DFT results

| formula | case | method | remark | Ru 3d5/2 binding energy (referenced to the Fermi level, calibrated to one measured line) [eV] | Ru 3d5/2 BE shift from the substrate signal [eV] |
|---|---|---|---|---|---|
| bare Ru(0001) | surface Ru atom (bonded to 9 Ru, and to 2 C of the adsorbate; 0.2 Å above the adsorbate-free surface's top heavy atom; one of 2 alike) beside intact adsorbed dicobalt hexacarbonyl tert-butylacetylene, coverage 0.63 per nm² | PBEsol ΔSCF on r2SCAN+rVV10 geometries | its lab check passed, but had no case like this; partly dissociated, with a bond stretched by over 18% | 279.74 | -0.25 |